Computed values

PtAg3 in P6_3/mmc, started as P63/mmc / r2SCAN+SOC / ΔH_f 0.14 eV/atom
LiLuNiSn in F-43m / PET-OMat-S (machine-learned potential) / wavenumber of the lowest-lying optical phonon at the Brillouin zone centre (negative if imaginary) 143.4 cm^-1